DFT results

Al2SbAs (space group P-4m2), interstitial Zn, an ordered alloy; HSE06; closest zinc–arsenic distance, charge state +2 2.56 Å; closest zinc–aluminum distance, charge state +1 2.74 Å; closest zinc–aluminum distance, charge state 0 2.71 Å